First-principles data

- Hf<sub>3</sub>Nb<sub>5</sub>N<sub>8</sub> (Pmm2), neutral N vacancy (site 1 of 4), 32-atom simulation cell, with respect to the elemental phases: PBEsol (remark: doubtful) defect formation energy 3.3 eV
- HfZr<sub>2</sub>Ti<sub>2</sub>N<sub>5</sub> (Cm), neutral Zr vacancy (site 2 of 2), 30-atom simulation cell, with respect to the elemental phases: PET-MAD-S 1.6 (machine-learned potential) defect formation energy 2.7 eV
- Ba2BiTaO6 (I4/m), neutral O vacancy (5-fold site), 30-atom cell, from the pure elements: LDA (remark: doubtful: it includes the strain energy of another functional's geometry) defect formation energy 5.2 eV
- SiGe (Cm), neutral Ge vacancy (site 2 of 6), Ge-rich case, periodic cell with 36 atoms: LDA defect formation energy 3.1 eV
- wurtzite indium(III) phosphide, neutral native In interstitial, In-rich case, periodic cell with 36 atoms: PBE (remark: doubtful) defect formation energy 2.5 eV
- magnesium metasilicate (C2/m), neutral O vacancy (next to 1 Mg and 2 Si), 30-atom simulation cell, with respect to the elemental phases: SCAN (remark: doubtful: it includes the strain energy of another functional's geometry) defect formation energy 7.1 eV
- Hf<sub>2</sub>Te<sub>3</sub>S<sub>3</sub>, neutral Te vacancy (next to 1 S) in a sheet, 32-atom simulation cell, with respect to the elemental phases: PET-MAD-S 1.6 (machine-learned potential) defect formation energy -0.2 eV
- YScAlN<sub>3</sub> (Pm), neutral N vacancy (site 3 of 6), 24-atom simulation cell, with respect to the elemental phases: SCAN (remark: doubtful: it includes the strain energy of another functional's geometry) defect formation energy 3.9 eV
- WTiC<sub>2</sub> (R-3m), neutral W vacancy, 28-atom simulation cell, with respect to the elemental phases: SevenNet-0 (machine-learned potential) defect formation energy 3.0 eV
- wurtzite GaN (P63mc), neutral N interstitial, 36-atom cell, N-rich: PBE (remark: doubtful: it includes the strain energy of another functional's geometry) defect formation energy 5.8 eV
- AgAsS2 (R-3), neutral Ag interstitial, 24-atom cell, from the pure elements: PET-MAD-S 1.6+D3(BJ) (machine-learned potential) defect formation energy 1.2 eV
- YTiSi (P4/nmm), neutral Si vacancy, 24-atom simulation cell, with respect to the elemental phases: PBE defect formation energy 3.2 eV
- C (Fmmm), neutral O interstitial, 48-atom cell, from the pure elements: vdW-DF2 (remark: doubtful: it includes the strain energy of another functional's geometry) defect formation energy 2.1 eV
- SiGe<sub>5</sub>N<sub>8</sub> (Pm), neutral N vacancy (site 4 of 8), 28-atom simulation cell, with respect to the elemental phases: PBE (remark: doubtful: it includes the strain energy of another functional's geometry) defect formation energy 2.2 eV
- SnSi<sub>2</sub>Ge<sub>3</sub> (P3m1), neutral Sn vacancy, 24-atom simulation cell, with respect to the elemental phases: SevenNet-0 (machine-learned potential) defect formation energy 0.9 eV
- platinum, neutral interstitial N, 27-atom simulation cell, with respect to the elemental phases: PBE defect formation energy 2.5 eV
- galaxite (manganese aluminum oxide), neutral Mn vacancy, 28-atom simulation cell, with respect to the elemental phases: r2SCAN defect formation energy 5.4 eV
- BaCaTi<sub>2</sub>O<sub>6</sub> (P4mm), neutral Ti vacancy (5-fold site), 30-atom simulation cell, with respect to the elemental phases: MACE-MPA-0+D3(BJ) (machine-learned potential) (remark: doubtful: it relaxed to a cell whose proportions differ from the given one's by over 8%) defect formation energy 13.7 eV
- W2SSe3 (P3m1), neutral Se vacancy (site 1 of 3), 24-atom cell, from the pure elements: TPSS (remark: doubtful: it includes the strain energy of another functional's geometry) defect formation energy 2.8 eV
- ScAlN2 (R-3m), neutral O interstitial, 28-atom cell, from the pure elements: MACE-MPA-0 (machine-learned potential) defect formation energy 1.4 eV
- cuprite-type argentous oxide, neutral Ag vacancy, Ag-rich case, periodic cell with 48 atoms: optB88-vdW (remark: doubtful: it includes the strain energy of another functional's geometry) defect formation energy -0.1 eV
- K<sub>2</sub>SbNbO<sub>6</sub> (Pmm2), neutral Sb vacancy, 40-atom simulation cell, with respect to the elemental phases: WC (remark: doubtful: it includes the strain energy of another functional's geometry) defect formation energy 10.7 eV
- 1T-TiS2 (P-3m1), neutral S interstitial, under +1.5% of biaxial strain in the (0001) plane, 27-atom cell, S-rich: MACE-MPA-0 (machine-learned potential) (remark: doubtful: it includes the strain energy of another functional's geometry) defect formation energy 2.1 eV
- RbZn<sub>4</sub>As<sub>3</sub> (P4/mmm), neutral interstitial H, 32-atom simulation cell, with respect to the elemental phases: PBEsol defect formation energy 0.7 eV